[optB88-vdW//rev-vdW-DF2] the reaction Ir(CH2CHCH2)2* → Ir(CH2CHCH2)* + CH2CHCH2* on Ir(100) (remark: this method puts whole depositions too far uphill): energy of reaction with all species adsorbed separately = -0.24 eV
[RPBE//rev-vdW-DF2] reaction RuO(cymene)* → Ru(cymene)* + O* on Ru(10-11), cymene: p-cymene (remark: this method puts whole depositions too far uphill; an adsorbate's ring lies on the surface, and has nearly left its metal): energy of reaction with all species adsorbed separately = -1.11 eV
[optB88-vdW//rev-vdW-DF2] NH3(ads) → NH2(ads) + H(ads) on MeCp-covered Rh(211) (1.7 MeCp/nm²), 1.78 nm² surface supercell (remark: not checked against measurements; the layer has a lower arrangement that the search missed): energy of reaction with all species adsorbed separately = -0.53 eV
[r2SCAN+rVV10//rev-vdW-DF2] the reaction Si(CH3)2(CHCH2)* → Si(CH3)2* + CH2CH* on Al/Cu-terminated η2-CuAl(001) (axes b < c < a) (remark: not checked against measurements): energy of reaction with all species adsorbed separately = 1.04 eV
[RPBE//rev-vdW-DF2] reaction AlCpI2* → AlCpI* + I* on Al/Cu-terminated θ-CuAl2(101) (remark: this method puts whole depositions too far uphill): energy of reaction with all species adsorbed separately = 0.00 eV
[RPBE//rev-vdW-DF2] reaction AlH2(Me-amd)* → AlH(Me-amd)* + H* on Al/Ru-terminated RuAl(110), Me-amd: N,N'-dimethylacetamidinate (remark: this method puts whole depositions too far uphill): energy of reaction with all species adsorbed separately = 0.14 eV
[optB88-vdW//rev-vdW-DF2] reaction Ni(tmeda)(C2H4)Cl* → Ni(tmeda)Cl* + C2H4* on Al-terminated NiAl(100), tmeda: tetramethylethylenediamine (remark: this method puts whole depositions too far uphill; a bond is so stretched that an adsorbate may be little more than its pieces): energy of reaction with all species adsorbed separately = -1.92 eV